Calculated properties

rev-vdW-DF2 with HSE06 band edges run on m-ZrO₂, Mnᵢ, μ_i = μ_i(pure element) for every species (remark: a lower state may be missing; not checked against measurements) finished: formation energy for E_F in the middle of the band gap = 0.80 eV, q minimizing the formation energy E_f(q) at E_F = E_g/2 above the VBM = 2 e
rev-vdW-DF2 with HSE06 band edges run on anatase TiO₂, Ptᵢ, μ_i = μ_i(pure element) for every species (remark: a lower state may be missing; not checked against measurements) finished: formation energy for E_F in the middle of the band gap = 1.18 eV, q minimizing the formation energy E_f(q) at E_F = E_g/2 above the VBM = 2 e